Computed values

We ran OFR2 on InBi3SSeTe4 (space group No. 8) (remark: doubtful: it includes the strain energy of another functional's geometry) and found that its excess enthalpy over a mechanical mixture of Cm In4SSeTe4 and Cm Bi4SSeTe4 is 12.85 meV/atom.
When In2Bi2SSeTe4 (space group No. 8) is calculated with OFR2 (remark: doubtful: it includes the strain energy of another functional's geometry), the excess enthalpy over a mechanical mixture of Cm In4SSeTe4 and Cm Bi4SSeTe4 is 12.42 meV/atom.